Calculated properties

| Formula | Case | Functional | Remark | Result |
|---|---|---|---|---|
| interstitially incorporated C close to where the SiO2 film meets the 4H-SiC(1-100) substrate | 0.1 Å into the amorphous SiO2 from interface 1, bonded to 1 C + 1 O + 1 Si at charge +2, bonded to 1 C + 3 Si at charge -2 | HSE06 | one site in one model; includes a wider rearrangement of the stack; this method missed its lab check | +2/0 trap level above the valence band edge of 4H-SiC 0.93 eV; +2/0 transition level below the CBM of 4H-SiC 2.21 eV; trap energy ET − EV for the +2/0 transition, with respect to the a-SiO2 valence band 3.08 eV; CTL (+2/0) depth below the a-SiO2 CBM 4.39 eV; 0/-1 trap level above the valence band edge of 4H-SiC 2.88 eV; 0/-1 transition level below the CBM of 4H-SiC 0.25 eV |
| interstitially incorporated H close to where the Al2O3 film meets the 4H-SiC(0001) substrate | 4.9 Å into the amorphous Al2O3 from interface 1, the Si face, (0001), of 4H-SiC against Al2O3, bonded to 1 O at charge +1, bonded to 2 Al at charge -1 | TASK | one site in one model; one charge is only metastable; the same calculation in HSE06 missed its lab check | +1/0 trap level above the valence band edge of 4H-SiC 3.28 eV |